Simulation summary

| Formula | Space group | Case | Theory | Result |
|---|---|---|---|---|
| EuGe2-type BaSi2 | - | -1.5% (10-10) biaxial strain | SOGGA | lowest optical phonon frequency at Γ (imaginary shown as negative) 152.2 1/cm |
| SnGe3S4 | #6 | +2.4% (001) biaxial strain, out-of-plane dimension fixed | rVV10 | lowest optical phonon frequency at Γ (imaginary shown as negative) 38.13 1/cm |
| cubic perovskite SrFeO3 | Pm-3m | +1.5% uniaxial strain along [001] | PBEsol | lowest optical phonon frequency at Γ (imaginary shown as negative) 160.5 1/cm |
| Sn4Sr2Sb3As | #8 | - | PET-OMAD-S (machine-learned potential) | lowest optical phonon frequency at Γ (imaginary shown as negative) 41.12 1/cm |
| MgZrCo | Cmcm | at 6 GPa | PET-OMat-S (machine-learned potential) | lowest optical phonon frequency at Γ (imaginary shown as negative) 96.30 1/cm |
| CdSnGeZnO4 | Pm | - | PBEsol | lowest optical phonon frequency at Γ (imaginary shown as negative) 62.28 1/cm |
| CdFrCl3 | #221 | under +0.75% shear between [110] and [001] | r2SCAN | lowest optical phonon frequency at Γ (imaginary shown as negative) 49.46 1/cm; direction-averaged optical dielectric constant 3.280; direction-averaged n(0) 1.811 |
| CdCa2O3 | #71 | - | r2SCAN | lowest optical phonon frequency at Γ (imaginary shown as negative) 123.5 1/cm; κl,avg (300 K) 11.16 W m-1 K-1; isotopically pure lattice thermal conductivity κ_pure at 300 K, averaged over x, y and z 11.30 W m-1 K-1 |